Simulation summary

Task: estimate the DD-PBE0 result for Al₃As₂Sb (space group I4̄m2, #119).
Answer: theoretical band gap 1.66 eV

Q: What does hybrid DFT (HSE06) give for AgCu₂PSe₄ (space group I4̄2m, #121)?
A: The theoretical band gap is 1.41 eV.

Task: estimate the DFT (r2SCAN) result for beta-Si3N4 (space group P63/m) (+1% uniaxial strain along [0001]).
Answer: theoretical band gap 4.76 eV
In experiments on unstrained Si3N4 (amorphous), the band gap is 5.0 eV (stoichiometric).

Q: What does GW (G₀W₀@r²SCAN) give for Cd6MgS7 (space group R3m)?
A: The theoretical band gap is 2.35 eV.

Task: estimate the hybrid DFT (HSE06) result for MgZnInSn (space group P3m1).
Answer: theoretical band gap 0.00 eV

Task: estimate the QSGW result for NaNbO₂ (space group P6₃/mmc, #194).
Answer: theoretical band gap 2.68 eV

Q: What does hybrid DFT (HSE06) give for ordered Mg₀.₅Hg₀.₅GeAs₁.₅P₀.₅ (space group P1, #1)?
A: The theoretical band gap is 0.92 eV.

Task: estimate the hybrid DFT (HSE06) result for Cd5SSe3Te (space group R3m) (at 2 GPa).
Answer: theoretical band gap 0.87 eV